DFT results

compound & space group & case & functional & surface formation energy [J/m²] \\
\hline
Pt2Mo-type VNi2 & Immm & (001) surface, 15.0 Å film & MACE-MPA-0 (machine-learned potential) & 2.63 \\